{"formula": "CuIn0.25Al0.75Te2", "sg": "I-42d", "case": "disordered solid solution", "xc": "r2SCAN+rVV10", "ΔE_f [eV/atom]": -0.38}
{"formula": "MgO6Pd2Pt", "sg": "Cmmm", "case": "(110) surface plane, terminated by a half layer of O over O and PdPt", "xc": "r²SCAN", "electron work function [eV]": 6.40}
{"formula": "Ni4Ti3", "sg": "R-3", "case": "(11-20) surface plane, terminated by a half layer of Ni over Ti", "xc": "r²SCAN", "mean in-plane tensile surface stress [N/m]": 1.7}
{"formula": "Au4Ti", "sg": "I4/m", "case": "(101) surface plane, terminated by Au over Ti and, on the other side, terminated by Au over Au", "xc": "r²SCAN", "avg. surface energy γ_s [J/m²]": 1.48, "mean surface stress (f_xx + f_yy)/2 (tension positive) [N/m]": 1.8}
{"formula": "CaLa2Se4", "sg": "I-42d", "case": "(001) surface plane, terminated by a half layer of La over 2 Se, from the bulk band edges", "xc": "r2SCAN+rVV10", "E_vac − E_CBM [eV]": 2.63}
{"formula": "Bi2Te1.467Se1.533", "sg": "R-3m", "case": "disordered solid solution", "xc": "HSE06", "calculated VBM–CBM gap [eV]": 0.73}
{"formula": "MnPt5", "sg": "C2/m", "case": "(110) surface, ending in half a plane of Mn over Pt", "xc": "r²SCAN", "surface energy σ [J/m²]": 2.00}
{"formula": "Rb2ScTe4Y", "sg": "P2/m", "case": "Sc vacancy", "xc": "r2SCAN+rVV10 with HSE06 band edges", "remark": "further charges may be stable", "(+/2−) charge transition level above the VBM [eV]": 0.58, "(+/2−) charge transition level below the CBM [eV]": 1.18, "(2−/3−) charge transition level above the VBM [eV]": 1.00, "(2−/3−) charge transition level below the CBM [eV]": 0.77}
{"formula": "BaO12Sr3Ti4", "sg": "P4/mmm", "xc": "r²SCAN", "formation energy relative to the convex hull [meV per atom]": 4, "atomisation energy per atom [eV/atom]": 6.45, "calculated density [g/cm3]": 5.36}
{"formula": "Ag2Al2SeTe3", "sg": "C2", "case": "Al vacancy", "xc": "HSE06", "(+/0) charge transition level above the VBM [eV]": 0.04, "(+/0) charge transition level below the CBM [eV]": 2.02, "(0/−) charge transition level above the VBM [eV]": 0.48, "(0/−) charge transition level below the CBM [eV]": 1.59, "(−/2−) charge transition level above the VBM [eV]": 1.02, "(−/2−) charge transition level below the CBM [eV]": 1.04}
{"formula": "Ni2SnTm2", "sg": "P4/mbm", "case": "(110) surface plane, terminated by Tm over 2 Sn", "xc": "r²SCAN", "electron work function [eV]": 3.44}
{"formula": "B2MgO6Sn", "sg": "R-3", "case": "Mg vacancy", "xc": "DD-RSH-CAM", "remark": "further charges may be stable", "(−/2−) charge transition level above the VBM [eV]": 3.08, "(−/2−) charge transition level below the CBM [eV]": 4.77}